HSE06 run on Pd₉Te₁₆N₂ (space group P1, #1), middle dopant pair finished: DOS within ~0.4 eV of E_F = 0.313 states/eV per atom
HSE06 run on Mo2GaC MAX phase (space group P63/mmc), S substituting for C, 1 in 8 finished: DOS within ~0.4 eV of E_F = 0.386 states/eV per atom
r2SCAN run on TaSi₂C₃ (space group Cm, #8), tungsten on the tantalum site (WTa) (site 2 of 2), substituted fraction x = 1/6 finished: DOS within ~0.4 eV of E_F = 0.230 states/eV per atom
SOGGA run on Zr₅Te₆ (space group P-3m1, #164), titanium on the zirconium site (TiZr) (site 4 of 4), substituted fraction x = 1/15 finished: DOS within ~0.4 eV of E_F = 0.590 states/eV per atom
r2SCAN run on Ti₃In₂Se₆ (space group C2/m, #12), lead on the titanium site (PbTi) (site 2 of 2), substituted fraction x = 1/9 finished: DOS within ~0.4 eV of E_F = 0.568 states/eV per atom
r2SCAN+SOC run on La₆SnBi (space group P4/mmm, #123), neutral bismuth-on-lanthanum antisite (BiLa) (next to 2 Bi, 8 La and 2 Sn), 32 atoms/cell finished: DOS within ~0.4 eV of E_F = 1.127 states/eV per atom
rev-vdW-DF2 run on Pt₅Se₈Te₂ (space group P3m1, #156) finished: DOS within ~0.4 eV of E_F = 0.330 states/eV per atom
PBEsol run on AlB2-type VB2 (space group P6/mmm), Cl substituting for B, 1 in 16 finished: DOS within ~0.4 eV of E_F = 0.457 states/eV per atom
HSE06 run on La₅GaSe₄ (space group I4/m, #87), sulfur on the selenium site (SSe), substituted fraction x = 1/12 finished: DOS within ~0.4 eV of E_F = 0.341 states/eV per atom
PBEsol run on ScZr₂PdCu₂Al₃ (space group Amm2, #38), gold on the palladium site (AuPd), substituted fraction x = 1/4 finished: DOS within ~0.4 eV of E_F = 0.629 states/eV per atom
PBEsol run on Mg₃Y (space group Pm-3m, #221) (remark: doubtful) finished: DOS within ~0.4 eV of E_F = 0.802 states/eV per atom
HISS run on VMo3Ge5Si3 (space group Pm) finished: DOS within ~0.4 eV of E_F = 0.194 states/eV per atom